{"compound": "cadmium polonide", "space_group": "F-43m", "method": "DFT (LDA)", "arithmetic mean of the Voigt and Reuss shear moduli [GPa]": 10.88, "VRH-averaged elastic modulus E [GPa]": 29.98, "C11 [GPa]": 48.93, "C12 [GPa]": 36.63, "C44 [GPa]": 15.95, "ν (Hill average)": 0.377}
{"compound": "wurtzite mercuric sulfide", "method": "AM05", "arithmetic mean of the Voigt and Reuss shear moduli [GPa]": 13.12, "VRH-averaged elastic modulus E [GPa]": 36.62, "C11 [GPa]": 78.89, "C12 [GPa]": 54.33, "C13 [GPa]": 43.54, "C33 [GPa]": 84.76}
{"compound": "Co2NbV3", "space_group": "P4/mmm", "method": "DFT (r2SCAN)", "remark": "doubtful", "arithmetic mean of the Voigt and Reuss shear moduli [GPa]": 55.90, "VRH-averaged elastic modulus E [GPa]": 152.3, "C11 [GPa]": 248.1, "C12 [GPa]": 179.1, "C13 [GPa]": 150.4, "C33 [GPa]": 212.5}
{"compound": "AlCuAg2Te4", "space_group": "I-4", "method": "PET-MAD-S 1.6 (machine-learned potential)", "arithmetic mean of the Voigt and Reuss shear moduli [GPa]": 8.75, "VRH-averaged elastic modulus E [GPa]": 24.77, "C11 [GPa]": 55.18, "C12 [GPa]": 46.10, "C13 [GPa]": 44.47, "C33 [GPa]": 56.10}
{"compound": "TiPd2Au4", "space_group": "C2/m", "method": "EAM (force field)", "arithmetic mean of the Voigt and Reuss shear moduli [GPa]": 31.25, "VRH-averaged elastic modulus E [GPa]": 87.94, "ν (Hill average)": 0.407, "longitudinal sound speed in the polycrystalline material [km s⁻¹]": 3.645, "polycrystalline transverse sound velocity [km s⁻¹]": 1.444, "elastic Debye temperature θD [K]": 191.0}
{"compound": "Zn3SnSi2O8", "space_group": "C2/m", "method": "SevenNet-l3i5 (machine-learned potential)", "arithmetic mean of the Voigt and Reuss shear moduli [GPa]": 19.45, "VRH-averaged elastic modulus E [GPa]": 53.18, "ν (Hill average)": 0.367, "longitudinal sound speed in the polycrystalline material [km s⁻¹]": 4.577, "polycrystalline transverse sound velocity [km s⁻¹]": 2.096, "elastic Debye temperature θD [K]": 296.3}
{"compound": "elpasolite GaKCs2F6", "method": "DFT (r2SCAN)", "arithmetic mean of the Voigt and Reuss shear moduli [GPa]": 20.71, "VRH-averaged elastic modulus E [GPa]": 52.77, "C11 [GPa]": 75.65, "C12 [GPa]": 20.47, "C44 [GPa]": 17.08}
{"compound": "FeRuZrSi", "space_group": "F-43m", "method": "DFT-PBEsol", "arithmetic mean of the Voigt and Reuss shear moduli [GPa]": 103.5, "VRH-averaged elastic modulus E [GPa]": 269.9, "C11 [GPa]": 401.3, "C12 [GPa]": 142.2, "C44 [GPa]": 89.12}
{"compound": "Co2Ge3", "space_group": "C2/c", "method": "PET-OMat-S (machine-learned potential)", "arithmetic mean of the Voigt and Reuss shear moduli [GPa]": 56.90, "VRH-averaged elastic modulus E [GPa]": 146.5, "ν (Hill average)": 0.287, "longitudinal sound speed in the polycrystalline material [km s⁻¹]": 5.074, "polycrystalline transverse sound velocity [km s⁻¹]": 2.773, "elastic Debye temperature θD [K]": 372.7}
{"compound": "ReLi2I6", "space_group": "P-31m", "method": "rVV10", "remark": "not the ground state", "arithmetic mean of the Voigt and Reuss shear moduli [GPa]": 7.92, "VRH-averaged elastic modulus E [GPa]": 20.45, "C11 [GPa]": 37.50, "C12 [GPa]": 11.42, "C13 [GPa]": 6.62, "C33 [GPa]": 26.44}
{"compound": "Sc2MgSiSe6", "space_group": "R-3", "method": "SevenNet-0 (machine-learned potential)", "arithmetic mean of the Voigt and Reuss shear moduli [GPa]": 18.78, "VRH-averaged elastic modulus E [GPa]": 49.79, "C11 [GPa]": 68.67, "C12 [GPa]": 32.83, "C13 [GPa]": 33.66, "C33 [GPa]": 94.64}
{"compound": "Hg6S4SeTe", "space_group": "P3m1", "method": "PET-OMat-S (machine-learned potential)", "arithmetic mean of the Voigt and Reuss shear moduli [GPa]": 14.38, "VRH-averaged elastic modulus E [GPa]": 38.81, "C11 [GPa]": 61.65, "C12 [GPa]": 35.53, "C13 [GPa]": 28.55, "C33 [GPa]": 79.20}
{"compound": "C4H5NO4S", "space_group": "P-1", "method": "r2SCAN+rVV10", "arithmetic mean of the Voigt and Reuss shear moduli [GPa]": 6.27, "VRH-averaged elastic modulus E [GPa]": 16.31, "ν (Hill average)": 0.301}
{"compound": "Al5InAs3Sb3", "space_group": "P3m1", "method": "MACE-MPA-0 (machine-learned potential)", "arithmetic mean of the Voigt and Reuss shear moduli [GPa]": 25.73, "VRH-averaged elastic modulus E [GPa]": 67.05, "C11 [GPa]": 95.85, "C12 [GPa]": 38.10, "C13 [GPa]": 34.46, "C33 [GPa]": 104.3}
{"compound": "AuLaBaTe3", "space_group": "Cmcm", "method": "SevenNet-0 (machine-learned potential)", "arithmetic mean of the Voigt and Reuss shear moduli [GPa]": 8.71, "VRH-averaged elastic modulus E [GPa]": 23.68, "ν (Hill average)": 0.359, "longitudinal sound speed in the polycrystalline material [km s⁻¹]": 2.419, "polycrystalline transverse sound velocity [km s⁻¹]": 1.135, "elastic Debye temperature θD [K]": 116.3}
{"compound": "Hg4S3Te", "space_group": "Pm", "method": "DFT-PBEsol", "arithmetic mean of the Voigt and Reuss shear moduli [GPa]": 12.24, "VRH-averaged elastic modulus E [GPa]": 34.11, "ν (Hill average)": 0.393, "longitudinal sound speed in the polycrystalline material [km s⁻¹]": 2.994, "polycrystalline transverse sound velocity [km s⁻¹]": 1.257, "elastic Debye temperature θD [K]": 140.2}
{"compound": "Sn2GeZnSe4", "space_group": "Pm", "method": "rVV10", "arithmetic mean of the Voigt and Reuss shear moduli [GPa]": 12.24, "VRH-averaged elastic modulus E [GPa]": 31.44, "ν (Hill average)": 0.284}
{"compound": "Ba6NiMn", "space_group": "P-31c", "method": "PET-OMat-S (machine-learned potential)", "remark": "not the ground state", "arithmetic mean of the Voigt and Reuss shear moduli [GPa]": 8.62, "VRH-averaged elastic modulus E [GPa]": 20.64, "C11 [GPa]": 23.77, "C12 [GPa]": 4.79, "C13 [GPa]": 5.73, "C33 [GPa]": 22.06}
{"compound": "CdMgSe2", "space_group": "P-3m1", "method": "MACE-MPA-0 (machine-learned potential)", "arithmetic mean of the Voigt and Reuss shear moduli [GPa]": 19.23, "VRH-averaged elastic modulus E [GPa]": 52.31, "C11 [GPa]": 89.96, "C12 [GPa]": 50.88, "C13 [GPa]": 38.60, "C33 [GPa]": 127.4}
{"compound": "Fr2NiH4", "space_group": "I4/mmm", "system": "on the lattice of Fr2PtH4", "method": "DFT-PBEsol", "arithmetic mean of the Voigt and Reuss shear moduli [GPa]": 4.54, "VRH-averaged elastic modulus E [GPa]": 11.86, "C11 [GPa]": 13.38, "C12 [GPa]": 8.21, "C13 [GPa]": 6.49}
{"compound": "Al3Ga2BAs6", "space_group": "Cm", "method": "GFN1-xTB (tight binding)", "arithmetic mean of the Voigt and Reuss shear moduli [GPa]": 31.15, "VRH-averaged elastic modulus E [GPa]": 81.44, "ν (Hill average)": 0.307, "empirical Vickers hardness estimate [GPa]": 4.703, "longitudinal sound speed in the polycrystalline material [km s⁻¹]": 4.981, "polycrystalline transverse sound velocity [km s⁻¹]": 2.627}
{"compound": "Ge4SeTe3", "space_group": "Pm", "method": "PET-MAD-S 1.6 (machine-learned potential)", "arithmetic mean of the Voigt and Reuss shear moduli [GPa]": 22.47, "VRH-averaged elastic modulus E [GPa]": 54.15, "ν (Hill average)": 0.205, "longitudinal sound speed in the polycrystalline material [km s⁻¹]": 3.235, "polycrystalline transverse sound velocity [km s⁻¹]": 1.970, "elastic Debye temperature θD [K]": 216.1}
{"compound": "V2TaNbC4", "space_group": "C2/m", "method": "PET-OMat-S (machine-learned potential)", "arithmetic mean of the Voigt and Reuss shear moduli [GPa]": 177.1, "VRH-averaged elastic modulus E [GPa]": 439.1, "ν (Hill average)": 0.240, "longitudinal sound speed in the polycrystalline material [km s⁻¹]": 7.753, "polycrystalline transverse sound velocity [km s⁻¹]": 4.535, "elastic Debye temperature θD [K]": 690.0}
{"compound": "Al3Na4Ge", "space_group": "Pmm2", "method": "PET-OMAD-S (machine-learned potential)", "arithmetic mean of the Voigt and Reuss shear moduli [GPa]": 16.43, "VRH-averaged elastic modulus E [GPa]": 40.72, "ν (Hill average)": 0.239, "longitudinal sound speed in the polycrystalline material [km s⁻¹]": 4.596, "polycrystalline transverse sound velocity [km s⁻¹]": 2.691, "elastic Debye temperature θD [K]": 314.8}